Simulation summary

crystal, symmetry, functional, result
Sn3Pd2IrLa3, P-62m, DFT-r2SCAN, K0 96 GPa
Sc3Sb2S, P-3m1, DFT-r2SCAN, imaginary part of the dielectric constant due to interband transitions at 0.5 eV 13; imaginary part of the dielectric constant due to interband transitions at 0.75 eV 28; imaginary part of the dielectric constant due to interband transitions at 1 eV 13; imaginary part of the dielectric constant due to interband transitions at 1.25 eV 8.9; imaginary part of the dielectric constant due to interband transitions at 1.5 eV 12; imaginary part of the dielectric constant due to interband transitions at 2 eV 14
C17H19N, P-1, r2SCAN+rVV10, electron m* (∥ a) 1.2 m₀; me* (⊥ ac) 4.4 m₀; electron effective mass at 3° from the c axis 7.9 m₀
Rb4GaCl5, I4, r2SCAN+rVV10 shifted to the HSE06 gap, n(E ⊥ c) at 589 nm 1.70; refractive index along the c axis at 589 nm 1.71
OsRa2O6, Fm-3m, DFT-r2SCAN, m*_DOS (electrons) 2.1 m₀; effective density of states in the conduction band at 300 K 7.6e+19 per cm³; ΔE to next CB 0.66 eV; hole effective mass mh* 4.5 m₀; hole DOS mass mdh 17 m₀; NV (300 K) 1.8e+21 per cm³
Re2TlRbO8, P-3m1, DFT-r2SCAN, "Eg (r2SCAN, no SOC) 4.02 eV"
MgAg2TeSe4, Imma, DFT-HSE06, calculated band-gap energy 0.00 eV
Pt4RuNb5, P4/mmm, DFT-r2SCAN, average volume of niobium atoms by Bader partitioning 13.3 Å3; average volume of ruthenium atoms by Bader partitioning 17.1 Å3; average volume of platinum atoms by Bader partitioning 19.3 Å3
Ga4NiMgO8, R3m, r2SCAN+U, volume 10.2 A^3/atom
PdPtAgSb, F-43m, DFT-r2SCAN, ⟨q_Bader⟩(Pd) -0.19 e; ⟨q_Bader⟩(Pt) -0.62 e; ⟨q_Bader⟩(Ag) 0.17 e; ⟨q_Bader⟩(Sb) 0.63 e
C12H18BrNO3, P2_1, r2SCAN+rVV10, m*_DOS (electrons) 9.6 m₀; effective density of states in the conduction band at 300 K 7.5e+20 per cm³; ΔE to next CB 0.00 eV; hole effective mass mh* 5.0 m₀; hole DOS mass mdh 4.8 m₀; NV (300 K) 2.6e+20 per cm³
Ni5SiBi, P4/mmm, DFT-r2SCAN, K0 170 GPa
IST, Immm, r2SCAN+rVV10, average imaginary part of the interband relative permittivity (800–2500 nm) 11
NdErO2CN2, P3m1, DFT-r2SCAN, shortest C–N distance 1.23 angstrom; shortest Er–O distance 2.22 angstrom; shortest Nd–O distance 2.30 angstrom
W5Mo6Cr, Immm, DFT-r2SCAN, average volume of tungsten atoms by Bader partitioning 16.5 Å3; average volume of molybdenum atoms by Bader partitioning 15.2 Å3; average volume of chromium atoms by Bader partitioning 11.7 Å3
Al3AuPdNiHf3, P-6, DFT-r2SCAN, "abs. cross section per particle volume (small sphere in water, 400–700 nm) 14 μm²/μm³; abs. cross section per particle volume (small sphere in water, 700–1350 nm) 4.3 μm²/μm³"